- tetragonal tungstic oxide (space group P4/ncc): GGA-PBE calculated minimum direct band gap 0.784 eV; vs measured: WO3 (P21/c): smallest direct gap 3.5 eV (direct optical gap, photoelectrochemical)
- Ti2Si3C5 (space group P3m1), at 20 GPa: HSE calculated minimum direct band gap 1.976 eV
- K4HgAs2 (space group R-3m): HSE06@PBE calculated minimum direct band gap 1.433 eV
- cubic cesium lead trifluoride (space group Pm-3m), -0.75% biaxial strain parallel to (001): HSE06@PBE calculated minimum direct band gap 3.877 eV
- CdHgTe2 (space group P-4m2): r2SCAN+D3(BJ) calculated minimum direct band gap 0.315 eV
- MgCdZn4O6 (space group P3m1), uniaxial [1-100] strain of +0.5%: DFT-LDA calculated minimum direct band gap 0.264 eV
- Be3MgO4 (space group Amm2): HSEsol calculated minimum direct band gap 6.843 eV
- MgCd3Zn2Te6 (space group P3m1): WC+SOC calculated minimum direct band gap 0.480 eV